{"compound": "trigonal Se", "system": "-1.6% (10-10) biaxial strain", "method": "PET-OMat-S+D3(BJ) (machine-learned potential)", "lowest zone-centre optic mode frequency (negative when imaginary) [1/cm]": 117.4}